First-principles data

Q: What does B2GP-PLYP-D3(BJ)//ωB97X-D3(BJ) give for the electron-induced heterolysis B(SiH3)3 → B(SiH3)2⁺ + SiH3⁻ in the gas phase (remark: not checked against measurements)?
A: The thermochemical threshold at 0 K is 9.41 eV.

Task: estimate the r2SCAN-D4//ωB97X-D3(BJ) result for the dissociative (e,2e) reaction of gas-phase COBr2 leading to neutral COBr and the Br⁺ ion (remark: not checked against measurements).
Answer: thermochemical threshold at 0 K 14.32 eV

Task: estimate the PBE0-D3(BJ)//ωB97X-D3(BJ) result for the electron-induced heterolytic dissociation FeBr(CO) → FeBr⁻ + CO⁺ in the gas phase (remark: not checked against measurements).
Answer: thermochemical threshold at 0 K 14.13 eV

Task: estimate the r2SCAN-D4//ωB97X-D3(BJ) result for the gas-phase dissociative ionization e⁻ + PhOMe → C7H7O⁺ (SMILES [CH2]Oc1ccccc1) + H + 2 e⁻ (parent molecule: anisole).
Answer: thermochemical threshold at 0 K 10.94 eV

Q: What does ωB97M-V//ωB97X-D3(BJ) give for the gas-phase ion-pair formation e⁻ + AlMe3(C2H4) → AlMe2(C2H4)⁺ + CH3⁻ + e⁻ (remark: not checked against measurements)?
A: The thermochemical threshold at 0 K is 8.86 eV.

Q: What does ωB97M-V//ωB97X-D3(BJ) give for Cl⁻ production by DEA to gas-phase ZnCl(NC4H8) with Zn(NC4H8) as the neutral fragment (ligand: pyrrolidino) (remark: not checked against measurements)?
A: The thermochemical threshold at 0 K is 1.03 eV.

Task: estimate the ωB97M-V//ωB97X-D3(BJ) result for the gas-phase ion-pair formation e⁻ + Mo(CO)5(OH2) → Mo(CO)4(OH2)⁻ + CO⁺ + e⁻ (remark: not checked against measurements).
Answer: thermochemical threshold at 0 K 14.55 eV

Q: What does r2SCAN-D4//ωB97X-D3(BJ) give for the gas-phase dissociative ionization e⁻ + BH(NMe2) → B(NMe2) + H⁺ + 2 e⁻ (remark: not checked against measurements)?
A: The thermochemical threshold at 0 K is 16.88 eV.